C7H15ClN2O in P21 by r2SCAN + spin-orbit coupling -> valence spin splitting 2 meV, conduction spin splitting 1 meV
Au2BiSb in R-3m, no. 166 by r2SCAN+rVV10 -> electrons per atom (filled shells, Sb 5s) 1.8, band centre from the Fermi level (filled shells, Sb 5s) -9.39 eV, electrons per atom (filled shells, Sb 5p) 3.4, band centre from the Fermi level (filled shells, Sb 5p) -3.58 eV
Cs2KUTe4 in P2/m by r2SCAN+rVV10 -> field gradient Vzz (K) -0.96 ×10²¹ V/m², field gradient's asymmetry (K) 0.84, quadrupole coupling size (K) 1.40 MHz, highest NQR line (K) 0.780 MHz
RbIn2CrF6 in Pnnm, no. 58 by r2SCAN+U -> field gradient Vzz (Rb) -5.98 ×10²¹ V/m², field gradient's asymmetry (Rb) 0.14, quadrupole coupling size (Rb) 19.3 MHz, highest NQR line (Rb) 9.68 MHz, field gradient Vzz (In) -10.3 ×10²¹ V/m², field gradient's asymmetry (In) 0.24
Mg4MnN4 in P-1, no. 2 by r2SCAN meta-GGA -> volume 11.4 Å³/atom
Ca8CuAu2 in Cm, no. 8 by r2SCAN meta-GGA -> plasma frequency 2.47 eV, rms Fermi velocity 3.06 ×10⁵ m/s, resistivity times mean free path 26.9 ×10⁻¹⁶ Ω m², lowest plasma frequency 2.33 eV, highest plasma frequency 2.63 eV, resistivity times mean free path along best axis 24.4 ×10⁻¹⁶ Ω m²
La2MnAgAs2O2 in P-4m2 by r2SCAN meta-GGA -> states at the Fermi level per eV per atom of its element (O 2p) 0.034
LiAu3ZrTe4 in P-43m by r2SCAN+rVV10 -> field gradient Vzz (Li) 0.00 ×10²¹ V/m², field gradient Vzz (Zr) 0.00 ×10²¹ V/m², field gradient Vzz (Te) -22.2 ×10²¹ V/m², field gradient's asymmetry (Te) 0.00